PET-OMat-S (machine-learned potential) run on rock-salt BaS in Fm-3m, (110)-oriented surface, 11.4 Å slab finished: surface energy per unit area = 0.66 J m-2
WC run on CoNiB2 in Amm2, (010)-oriented surface, 8.8 Å slab finished: electron work function = 5.03 eV
GGA-PBEsol run on ordered Ge1.5Si5.5C in Cm finished: formation energy from the elements = 0.22 eV/atom
GGA-PBE run on LiCuAg6O4 in C2, As substituting for O, 1 in 8 finished: average nearest-neighbor distance at the 5-coordinate dopant site = 2.554 angstrom, relative variation of the volume per atom = 4.353 %
GGA-PBE run on PbAs2O6 in P-31m, (11-20) surface, 5.0 Å film finished: E_vac − E_CBM = 3.55 eV
PET-OMAD-S (machine-learned potential) run on NbW3S7Se in Pm, V_S^{0} defect (site 7 of 7), 24-site supercell, all Δμ = 0 relative to the elemental phases (remark: doubtful: it includes the strain energy of another functional's geometry) finished: energy of formation = 3.11 eV
r²SCAN+D3(BJ) run on BiSb3Se2Te4 in Cm, sheet, 3 layers (remark: doubtful) finished: E_vac − E_VBM = 4.75 eV
rVV10 run on 2H-NbS2, 2D sheet, 1L nanosheet finished: formation energy from the elements = -1.07 eV/atom
GGA-PBE run on LiAg in P63/mmc, (10-10)-oriented surface, 5.1 Å slab finished: surface energy per unit area = 0.64 J m-2
GGA-PBEsol run on ZrSiO in P4/nmm, V_Si^{0} defect, 24-site supercell, all Δμ = 0 relative to the elemental phases finished: energy of formation = 0.99 eV
GGA-PBE run on LiAg2 in P-3m1, (0001)-oriented surface, 6.9 Å slab finished: mean nearest-neighbour (NN) spacing = 2.732 angstrom, distance between the top and bottom atomic planes of the slab = 4.293 angstrom, shortest interatomic distance d_min = 2.732 angstrom
rev-vdW-DF2 run on Si3GeP4Br4 in C2 finished: avg. distance from Si to its 2 NNs = 2.181 angstrom, avg. distance from Ge to its 2 NNs = 2.184 angstrom
GGA-PBEsol run on DyLuZn17 in R3m finished: formation energy from the elements = -0.23 eV/atom
optB88-vdW run on CuAu-type NaBi, (110)-oriented surface, 4.9 Å slab finished: mean density of states in a window of roughly ±0.2 eV centred on E_F = 0.350 states/eV per atom
LDA (VWN) run on Cu3Au-type VPt3, (111)-oriented surface, 9.0 Å slab (remark: doubtful: it includes the strain energy of another functional's geometry) finished: surface energy per unit area = 2.23 J m-2
GGA-PBE run on AlN, V_N^{0} defect, calculated in a cell of 36 atoms finished: average nearest-neighbor outward relaxation at the defect site = -0.028 angstrom, maximum host-atom displacement = 0.033 angstrom
DFT-LDA run on TaNbO5 in Pmn21, (100)-oriented surface, 9.5 Å slab finished: mean nearest-neighbour (NN) spacing = 1.886 angstrom, distance between the top and bottom atomic planes of the slab = 8.532 angstrom, shortest interatomic distance d_min = 1.800 angstrom
DFT-LDA run on Pb2SeSO6 in Pm (remark: doubtful: it includes the strain energy of another functional's geometry) finished: enthalpy of mixing ΔH_mix from the P21/m end members PbSO3 and PbSeO3 = -0.273 meV per atom
HSE06@PBE run on Ga6P3Sb2As in C2 finished: calculated band gap E_g = 1.05 eV
PBE+D3 run on 1T-SnSe2 in P-3m1, 2D sheet, 2 monolayers finished: E_vac − E_VBM = 6.06 eV
DFT-LDA run on BN, sheet finished: E_vac − E_VBM = 6.16 eV
HSE06@PBE run on GeC5Si2 in Cm finished: calculated band gap E_g = 2.05 eV
DFT-LDA run on Ca3MgOF6 in Pmn21 finished: m_e* = 0.54 m_e
GGA-PBE run on Ti2AlN in P63/mmc, (11-20) surface, 7.5 Å film finished: surface energy per unit area = 2.22 J m-2
GGA-PBEsol run on LaGaSb2 in C2221, (110) surface, 12.8 Å film finished: mean density of states in a window of roughly ±0.2 eV centred on E_F = 0.420 states/eV per atom
GGA-PBE run on CoAgCu2 in P4/mmm finished: mean density of states in a window of roughly ±0.2 eV centred on E_F = 0.775 states/eV per atom, spin polarization near the Fermi level = -66.59 %, maximum local spin moment = 1.656 μB
SCAN run on ordered Sn0.1Ge0.7Si0.2 in Cm, Ge_Si^{0} defect (next to 3 Ge and 1 Sn), 40-site supercell, all Δμ = 0 relative to the elemental phases (remark: doubtful: it includes the strain energy of another functional's geometry) finished: energy of formation = -0.17 eV
GGA-PBE run on CdZn2Se3 in Imm2, (010)-oriented surface, 12.5 Å slab finished: E_vac − E_VBM = 5.72 eV
PBE+D3(BJ) run on WMoSe3Te in P3m1, V_Se^{0} defect (site 3 of 3), 24-site supercell, all Δμ = 0 relative to the elemental phases finished: energy of formation = 3.46 eV
PBE+D3(BJ) run on ZrSnTe4 in P-3m1, Bi substituting for Te (next to 3 Zr), 25% Bi finished: mean density of states in a window of roughly ±0.4 eV centred on E_F = 0.598 states/eV per atom
GGA-PBE run on In3P2Sb in P3m1, (11-20)-oriented surface, 6.6 Å slab finished: mean nearest-neighbour (NN) spacing = 2.616 angstrom, distance between the top and bottom atomic planes of the slab = 5.338 angstrom, shortest interatomic distance d_min = 2.543 angstrom
GGA-PBE run on Al6Sb5As in P31m finished: m_e* = 0.13 m_e